* trigonal Pt4ZrS5Se5 (P3m1): rVV10 E_f -0.6 eV atom⁻¹
* orthorhombic NbWO5 (Amm2): PBEsol E_f -2.4 eV atom⁻¹